With r²SCAN+rVV10, we obtain for InSiS₃ [P3̄1m, No. 162] a magnetic moment per atom of 0.00 μB/atom.
With r²SCAN, we obtain for Na₃InZrSiO₁₂P₂ [Cc, No. 9] a rigidity modulus of 47 GPa and a Young's modulus E of 119 GPa.
Calculations on pyrochlore V₂Lu₂O₇ [Fd3̄m, No. 227] with HSE06 yield a magnetic moment per atom of 0.18 μB/atom. In experiments on V2Lu2O7 (Fd-3m), the saturation moment per atom is 0.169 μB (pyrochlore, 4.2 K).
Calculations on Cd2Ge2As3P [C2] with an optimally tuned hybrid with spin-orbit coupling yield a theoretical band gap E_g of 0.72 eV.